DFT results

compound & symmetry & theory & modulus of rigidity (G) [GPa] & elastic modulus (E) [GPa] & Poisson's ratio & density ρ [g/cm^3] & modulus of hydrostatic compression [GPa] & elastic anisotropy index Aᵁ \\
\hline
PtCuAuZn & Pmmm, orthorhombic & r²SCAN & 64.5 & 173 & 0.34 & 15.1 & 179 & 0.51 \\
V3Mo2Rh & P4/mmm & r²SCAN & 72.7 & 198 & 0.36 & 8.80 & 239 & 1.2 \\
ZrZnIn & Cmmm, orthorhombic & r²SCAN & 61.0 & 152 & 0.24 & 7.67 & 99.0 & 0.34 \\
BaIn$_{2}$Ga$_{4}$ & Immm, orthorhombic & r²SCAN & 31.9 & 78.3 & 0.23 & 6.30 & 47.1 & 0.26 \\
FeSnF$_{6}$ & P$\bar{1}$, triclinic & r2SCAN+U & 20.3 & 46.9 & 0.16 & 4.36 & 18.4 & 3.4 \\
C7H4AgBrO3 & P21/c & r2SCAN+rVV10 & 9.2 & 23.8 & 0.30 & 2.96 & 15.5 & 3.2 \\
Pt$_{2}$CuAg & R$\bar{3}$m, rhombohedral & r²SCAN & 67.3 & 181 & 0.35 & 15.7 & 196 & 1.2 \\
Mg$_{4}$RhAg$_{2}$ & R$\bar{3}$m, rhombohedral & r²SCAN & 28.3 & 74.5 & 0.32 & 5.26 & 67.4 & 0.06 \\
HoFe2B2 & I4/mmm, No. 139 & r²SCAN & 96.3 & 237 & 0.23 & 8.57 & 131 & 2.5 \\
YPdCu4 & F-43m & r²SCAN & 45.9 & 123 & 0.34 & 8.65 & 132 & 0.01 \\
Sr2MgGa & P4/mmm & r²SCAN & 17.2 & 42.2 & 0.23 & 3.42 & 25.9 & 1.3 \\
RhGe2Te2Se2 & C2/m & r2SCAN+rVV10 & 24.2 & 61.8 & 0.28 & 6.52 & 40.0 & 1.6 \\
RbPt$_{2}$Te$_{3}$ & R$\bar{3}$m, rhombohedral & r2SCAN+rVV10 & 15.6 & 39.7 & 0.27 & 7.75 & 24.2 & 1.7 \\
La$_{3}$NiGa & C2/m, monoclinic & r²SCAN & 13.1 & 35.8 & 0.37 & 6.90 & 42.2 & 2.3 \\
Mg$_{2}$CdS$_{3}$ & Fdd2, orthorhombic & r²SCAN & 19.7 & 53.4 & 0.35 & 3.03 & 59.8 & 1.3 \\
La(SeO$_{3}$)F & P2$_{1}$/c, monoclinic & r²SCAN & 27.3 & 70.1 & 0.29 & 5.12 & 48.2 & 2.2 \\